First-principles data

AuGaO₂ (P4mm) by vdW-DF-C09 -> average DOS within approximately ±0.2 eV of the Fermi level 0.523 states/eV per atom
CuSe₃Ta (Amm2) by PBEsol -> average DOS within approximately ±0.2 eV of the Fermi level 0.491 states/eV per atom